| compound | symmetry | case | method | result |
|---|---|---|---|---|
| Rb$_6$HgSe$_4$(10-10) | P6$_3$mc | top layer Rb, then 2 Rb | r²SCAN+rVV10 | change in distance of the outermost Rb atoms from the slab midplane on relaxation -0.26 angstrom |
| Gd$_2$Mo$_2$C$_3$(100) | C2/m | top layer half a layer of C, then Gd | DFT (r2SCAN) | change in distance of the outermost C atoms from the slab midplane on relaxation -0.29 angstrom |
| MoSi2-type Zr$_2$Pd(103) | I4/mmm | top layer Zr$_2$Pd, then Zr$_2$Pd | DFT (r2SCAN) | change in distance of the outermost Zr atoms from the slab midplane on relaxation 0.04 angstrom; change in distance of the outermost Pd atoms from the slab midplane on relaxation -0.30 angstrom |
| GdMoO$_4$(100) | I4$_1$/amd | top layer O, then GdMoO$_2$ | r²SCAN+U | change in distance of the outermost O atoms from the slab midplane on relaxation -0.11 angstrom |
| Pd3Te2 | Cmcm | (001) surface, ending in half a plane of Te over Pd | DFT (r2SCAN) | change in distance of the outermost Te atoms from the slab midplane on relaxation -0.08 angstrom |
| Mg$_3$Nb$_2$O$_8$(010) | Cmce | top layer half a layer of MgO$_2$, then 2 O | DFT (r2SCAN) | change in distance of the outermost Mg atoms from the slab midplane on relaxation -0.28 angstrom |
| TaVO5 | P4/n | (001) surface, ending in O (out of 5 O) over Ta, 4 O (out of 5 O) and 2 V | DFT (r2SCAN) | change in distance of the outermost O atoms from the slab midplane on relaxation 0.17 angstrom |
| chalcopyrite zinc silicon diarsenide(001) | - | top layer half a layer of As, then ZnSi | DFT (r2SCAN) | change in distance of the outermost As atoms from the slab midplane on relaxation 0.12 angstrom |
| InF$_2$(11-1) | C2/c | top layer F, then half a layer of In and F | DFT (r2SCAN) | change in distance of the outermost F atoms from the slab midplane on relaxation -0.02 angstrom |
| VSiF6 | R-3 | (01-12) surface, ending in F over 2 F | r²SCAN+U | change in distance of the outermost F atoms from the slab midplane on relaxation -0.04 angstrom |
| BiAl(BO3)2 | C2 | (10-1) surface, ending in O over O and O | DFT (r2SCAN) | change in distance of the outermost O atoms from the slab midplane on relaxation -0.39 angstrom |
| Ba$_2$Sb$_2$O$_2$Se$_3$(31-1) | C2/m | top layer O, then Se | r²SCAN+rVV10 | change in distance of the outermost O atoms from the slab midplane on relaxation -0.04 angstrom |
| Bi$_3$ScO$_6$(11-20) | R-3 | top layer Bi, then O | DFT (r2SCAN) | change in distance of the outermost Bi atoms from the slab midplane on relaxation -0.19 angstrom |
| Ba$_3$P$_6$O$_6$N$_8$(0001) | P-3 | top layer half a layer of Ba, then Ba and 3 O | DFT (r2SCAN) | change in distance of the outermost Ba atoms from the slab midplane on relaxation -0.68 angstrom |
| PbBiVO5 | C2/m | (001) surface, ending in O over V | DFT (r2SCAN) | change in distance of the outermost O atoms from the slab midplane on relaxation -0.29 angstrom |
| Tb$_3$Tl$_5$(111) | Cmcm | top layer Tl, then Tl and Tb | DFT (r2SCAN) | change in distance of the outermost Tl atoms from the slab midplane on relaxation -0.11 angstrom |